Computed values

## Ba3Sc2O6 in I4/mmm, (103) surface, ending in Ba over 2 O, from the bulk band edges
HSE06 results
valence band maximum below the vacuum level: 3.8 eV

## In2SnTe(101) slab in I-42d, outermost layer half a plane of In, subsurface Te, from the bulk band edges
r2SCAN+rVV10 results
valence band maximum below the vacuum level: 4.7 eV

## Sc2TeSe2(011) slab in Immm, outermost layer Se, subsurface Sc, from the bulk band edges
HSE06 results
valence band maximum below the vacuum level: 5.7 eV

## lecontite (NH4NaSO4·2H2O), (101) surface, outermost layer H (out of H5NaO2), subsurface H (out of HO), N, H, H2O, O (out of HO), H4NaO2 (out of H5NaO2) and O, from the bulk band edges
r2SCAN+rVV10 results
valence band maximum below the vacuum level: 6.3 eV

## Ba3Nb6Si4O26 in P-62m, (10-10) surface, ending in 2 O over Ba, from the bulk band edges
HSE06 results
valence band maximum below the vacuum level: 8.5 eV

## SrFeP2O7(001) slab in P21/c, outermost layer O, subsurface Sr, from the bulk band edges
HSE06 results
valence band maximum below the vacuum level: 5.8 eV

## Ca3Ga2As4(110) slab in Pnnm, outermost layer As, subsurface Ga, Ca and As, from the bulk band edges
HSE06 results
valence band maximum below the vacuum level: 4.8 eV

## tin(II) methylphosphonate (CH3O3PSn) in P21/c, (010) surface, outermost layer H, subsurface H and C, from the bulk band edges
r2SCAN+rVV10 results
valence band maximum below the vacuum level: 5.8 eV